Computed values

* oxygen interstitial (O_i) in a-In-Ga-Zn-O with In:Ga:Zn = 1:2:1, at a site where it rests at charge 0 as a peroxide ion, with O bonded to In at 2.11 Å, In at 2.21 Å, and O bonded to Zn at 2.03 Å, Zn at 2.21 Å, In at 2.25 Å: r2SCAN (remark: a learned potential made the glass; not checked against measurements, and a related check on crystals missed; a single hole may be bound too weakly; one site in one model) effective correlation energy U -0.68 eV